{"compound": "rock salt barium sulfide", "space_group": "No. 225", "system": "biaxially strained by +1.5% in the (001) plane", "method": "DFT-r2SCAN", "harmonic average of the effective mass of holes over crystal directions [m_e]": 0.612}
{"compound": "rhenium ditelluride", "system": "freestanding sheet", "method": "DFT (LDA)", "near-Fermi-level density of states (DOS, window half-width ≈ 0.2 eV) [states/eV per atom]": 0.704}
{"compound": "HfCoSi (hafnium cobalt silicide)", "space_group": "No. 216", "method": "DFT-PBEsol", "mass density [g/cm^3]": 9.428, "mean distance to the closest neighbouring atom [Å]": 2.476, "lattice parameter along the a axis [Å]": 5.719, "average Hf-site bond length (4 nearest neighbors) [Å]": 2.476}
{"compound": "ScInN₂ (scandium indium nitride)", "space_group": "No. 8", "method": "BLYP", "cell volume per atom [Å^3/atom]": 12.9}
{"compound": "GaAlO₃ (gallium aluminum oxide)", "space_group": "No. 8", "system": "biaxially strained by -1% in the (001) plane", "method": "PET-OMAD-S+D3(BJ) (machine-learned potential)", "cell volume per atom [Å^3/atom]": 9.7}
{"compound": "AgO₅SeV", "space_group": "No. 57", "system": "biaxially strained by +0.75% in the (100) plane", "method": "DFT-PBEsol", "remark": "doubtful", "effective mass of electrons [m_e]": 0.87}
{"compound": "CdHgS₂ (cadmium mercury sulfide)", "space_group": "No. 8", "method": "HSE06@PBE", "calculated band gap [eV]": 1.18}
{"compound": "Al₂Ga₂LuO₁₂Sc₃", "space_group": "No. 146", "method": "r²SCANh", "calculated minimum direct band gap [eV]": 5.968}
{"compound": "Zr-Mo-Ga-Sn compound Zr₃Mo₃GaSn", "space_group": "No. 146", "method": "DFT-r2SCAN", "near-Fermi-level density of states (DOS, window half-width ≈ 0.2 eV) [states/eV per atom]": 1.033}
{"compound": "Co-Au-Sn compound Co₃Au₃Sn₂", "space_group": "No. 160", "system": "under 6 GPa pressure", "method": "DFT (LDA)", "near-Fermi-level density of states (DOS, window half-width ≈ 0.2 eV) [states/eV per atom]": 1.012, "degree of spin polarisation around E_F [%]": -48.01, "maximum local spin moment [μB]": 1.333}
{"compound": "AsBrHgPb", "space_group": "No. 160", "method": "WC", "calculated minimum direct band gap [eV]": 1.131}
{"compound": "HfTiSe4", "space_group": "P-3m1", "system": "on the lattice of HfTiS4", "method": "HSEsol", "calculated band gap [eV]": 0.00}